1. Al3 As4 In1 (space group P-43m), substitutional magnesium on the aluminum site (Mg_Al), 1 in 12: PET-OMat-S+D3(BJ) (machine-learned potential) substitutional energy 0.3 eV
2. Al3 Ga1 In2 N6 (space group P3m1), substitutional germanium on the aluminum site (Ge_Al) (site 2 of 3), 1 in 9: PET-OMat-S (machine-learned potential) substitutional energy 2.9 eV
3. Co3 Ir1 Si4 (space group R3), substitutional iron on the iridium site (Fe_Ir), 1 in 4: AM05 (remark: doubtful: it includes the strain energy of another functional's geometry) substitutional energy -0.1 eV
4. Mo4 S6 Se1 Te1 (space group P3m1), substitutional chlorine on the sulfur site (Cl_S) (site 5 of 6), 1 in 18: vdW-DF-cx (remark: doubtful: it includes the strain energy of another functional's geometry) substitutional energy 1.2 eV
5. fcc Ag, platinum substitutional (Pt_Ag), 1 in 27: r2SCAN+rVV10 (remark: doubtful) substitutional energy -0.3 eV
6. 3R graphite (C), boron substitutional (B_C), 1 in 32: LDA (remark: doubtful: it includes the strain energy of another functional's geometry) substitutional energy 1.2 eV
7. W3MoSe7Te (space group Cm), Ta substituting for W (site 1 of 3), 1 in 6: rVV10 substitutional energy -0.6 eV
8. Al2 N1 P1 (space group R-3m), substitutional carbon on the nitrogen site (C_N), 1 in 7: PBE+D3 substitutional energy 0.9 eV
9. Br1 P1 Si1 (space group Ima2), substitutional sulfur on the bromine site (S_Br), 1 in 10: PBE+D4 (remark: doubtful: it includes the strain energy of another functional's geometry) substitutional energy 0.3 eV
10. Cd1 Te2 Zn1 (space group P1), substitutional aluminum on the zinc site (Al_Zn) (site 2 of 2), 1 in 8: PBEsol (remark: doubtful) substitutional energy 1.0 eV
11. Mo1 S4 W1 (space group P-6m2), substitutional aluminum on the tungsten site (Al_W), under +1.6% of biaxial strain in the (0001) plane, 1 in 4: PET-OMat-S (machine-learned potential) (remark: doubtful: it includes the strain energy of another functional's geometry) substitutional energy 2.4 eV
12. Al1 C1 Hf1 Ta1 (space group P-3m1), substitutional oxygen on the carbon site (O_C) (next to 6 Ta), 1 in 8: SevenNet-0 (machine-learned potential) substitutional energy -0.7 eV
13. B2 Ga1 N3 (space group Imm2), substitutional oxygen on the nitrogen site (O_N) (3-fold site), 1 in 15: rSCAN (remark: doubtful: it includes the strain energy of another functional's geometry) substitutional energy 0.7 eV
14. Zr2AlN MAX phase, substitutional phosphorus on the nitrogen site (P_N), 1 in 8: LDA (remark: doubtful: it includes the strain energy of another functional's geometry) substitutional energy 3.2 eV
15. B2 N1 P1 (space group P-4m2), substitutional carbon on the phosphorus site (C_P), 1 in 8: PBEsol (remark: doubtful: it includes the strain energy of another functional's geometry) substitutional energy -0.3 eV
16. Hf1 N5 Ti4 (space group C2/m), substitutional oxygen on the nitrogen site (O_N) (next to 2 Hf and 4 Ti), 1 in 15: r2SCAN (remark: doubtful: it includes the strain energy of another functional's geometry) substitutional energy -1.6 eV
17. Nb2W2S5Se3 (space group P3m1), Bi substituting for S (site 1 of 5), 1 in 15: r2SCAN (remark: doubtful: it includes the strain energy of another functional's geometry) substitutional energy 2.2 eV
18. Mo4 S4 Se1 Te3 (space group P3m1), substitutional bromine on the tellurium site (Br_Te) (site 3 of 3), 1 in 9: LDA (remark: doubtful: it includes the strain energy of another functional's geometry) substitutional energy 0.0 eV
19. Mo1 S1 Se1 Te2 W1 (space group P3m1), substitutional arsenic on the selenium site (As_Se), 1 in 4: TPSS (remark: doubtful: it includes the strain energy of another functional's geometry) substitutional energy 1.4 eV
20. Bi1 Sb1 Se2 Te1 (space group R3m), substitutional phosphorus on the tellurium site (P_Te), 1 in 7: rVV10 substitutional energy 1.2 eV
21. As5 Nb6 P1 (space group C2), substitutional sulfur on the arsenic site (S_As) (site 1 of 3), 1 in 15: PBEsol substitutional energy -0.8 eV
22. CuCo2S4 (space group I41/amd), Ga substituting for Cu, 1 in 4: PBEsol substitutional energy -0.6 eV
23. m-HfO2, substitutional silicon on the hafnium site (Si_Hf), 1 in 8: PET-OMat-S (machine-learned potential) substitutional energy 4.3 eV
24. O4 Si1 Ti1 (space group C2), substitutional boron on the silicon site (B_Si), 1 in 6: PBEsol substitutional energy 4.0 eV
25. Ge15 Sn1 (space group P3m1), substitutional arsenic on the germanium site (As_Ge) (site 5 of 15), 1 in 45: PBEsol substitutional energy 0.5 eV
26. MgZnO2 (space group P3m1), Sb substituting for Mg (site 1 of 2), 1 in 8: PBE substitutional energy 5.4 eV
27. Ag3 Li1 O2 (space group Ibam), substitutional cadmium on the lithium site (Cd_Li), 1 in 4: revPBE (remark: doubtful: it includes the strain energy of another functional's geometry) substitutional energy 2.2 eV
28. Li2 O1 (space group R-3m), substitutional zinc on the lithium site (Zn_Li), under +1.6% of biaxial strain in the (111) plane, 1 in 16: r2SCAN+D3(BJ) (remark: doubtful: it includes the strain energy of another functional's geometry) substitutional energy 4.5 eV
29. BP (space group P63/mmc), Si substituting for P, 1 in 18: SevenNet-l3i5 (machine-learned potential) (remark: doubtful: it includes the strain energy of another functional's geometry) substitutional energy 1.8 eV
30. C2 F1 Ti3 (space group P-4m2), substitutional phosphorus on the carbon site (P_C), 1 in 8: PET-OMat-S (machine-learned potential) substitutional energy -0.4 eV
31. Be1 Cd3 S6 Zn2 (space group P3m1), substitutional bismuth on the cadmium site (Bi_Cd) (site 1 of 3), 1 in 9: r2SCAN substitutional energy 2.9 eV
32. Al1 As2 Ga2 P1 (space group I-4m2), substitutional mercury on the aluminum site (Hg_Al), 1 in 5: PBE+D3(BJ) (remark: doubtful: it includes the strain energy of another functional's geometry) substitutional energy 2.0 eV